Compound & Space group & Functional & Remark & Result \\
\hline
Nb5AlP2 & I4/mcm & r2SCAN & metallic, and in good metals electrons carry most of the heat & electronic part of the thermal conductivity at 300 K derived from the electrical resistivity via the W–F law 22 W/(m K); bulk modulus divided by modulus of rigidity 1.65; longitudinal wave speed c_L 6.95 km/s; shear sound velocity 4.02 km/s; average sound velocity 4.47 km/s; Θ_D 527 K; glass limit of κ_lat 1.3 W/(m K) \\
Co2CaGeP & I4mm & r2SCAN & metallic, and in good metals electrons carry most of the heat & electronic part of the thermal conductivity at 300 K derived from the electrical resistivity via the W–F law 37 W/(m K); bulk modulus divided by modulus of rigidity 1.32; longitudinal wave speed c_L 5.88 km/s; shear sound velocity 3.61 km/s; average sound velocity 3.98 km/s; Θ_D 481 K; glass limit of κ_lat 1.2 W/(m K) \\
YNiGe2 & Cmcm & r2SCAN & metallic, and in good metals electrons carry most of the heat & electronic part of the thermal conductivity at 300 K derived from the electrical resistivity via the W–F law 28 W/(m K); bulk modulus divided by modulus of rigidity 2.46; longitudinal wave speed c_L 4.95 km/s; shear sound velocity 2.54 km/s; average sound velocity 2.85 km/s; Θ_D 326 K; glass limit of κ_lat 0.83 W/(m K) \\
Au4Hf & I4/m & r2SCAN & metallic, and in good metals electrons carry most of the heat & electronic part of the thermal conductivity at 300 K derived from the electrical resistivity via the W–F law 43 W/(m K); bulk modulus divided by modulus of rigidity 4.27; longitudinal wave speed c_L 3.44 km/s; shear sound velocity 1.45 km/s; average sound velocity 1.64 km/s; Θ_D 187 K; glass limit of κ_lat 0.52 W/(m K) \\
MoTi2B6 & P6/mmm & r2SCAN & metallic, and in good metals electrons carry most of the heat & carrier thermal conductivity LσT at 300 K calculated with PBEsol 63 W/(m K); bulk modulus divided by modulus of rigidity 1.17; longitudinal wave speed c_L 10.4 km/s; shear sound velocity 6.59 km/s; average sound velocity 7.25 km/s; Θ_D 1056 K; glass limit of κ_lat 3.1 W/(m K) \\
In2Rh3Ti & P4/mmm & r2SCAN & metallic, and in good metals electrons carry most of the heat & carrier thermal conductivity LσT at 300 K calculated with PBEsol 31 W/(m K); bulk modulus divided by modulus of rigidity 2.74; longitudinal wave speed c_L 5.11 km/s; shear sound velocity 2.53 km/s; average sound velocity 2.84 km/s; Θ_D 336 K; glass limit of κ_lat 0.89 W/(m K) \\
Cu4Hf3Ge2 & P-62m & r2SCAN & metallic, and in good metals electrons carry most of the heat & electronic part of the thermal conductivity at 300 K derived from the electrical resistivity via the W–F law 12 W/(m K); bulk modulus divided by modulus of rigidity 1.89; longitudinal wave speed c_L 4.85 km/s; shear sound velocity 2.70 km/s; average sound velocity 3.01 km/s; Θ_D 360 K; glass limit of κ_lat 0.92 W/(m K) \\
PdSe2 & Pa-3 & r2SCAN & metallic, and in good metals electrons carry most of the heat & electronic part of the thermal conductivity at 300 K derived from the electrical resistivity via the W–F law 10 W/(m K); bulk modulus divided by modulus of rigidity 6.65; longitudinal wave speed c_L 3.89 km/s; shear sound velocity 1.38 km/s; average sound velocity 1.56 km/s; Θ_D 171 K; glass limit of κ_lat 0.50 W/(m K) \\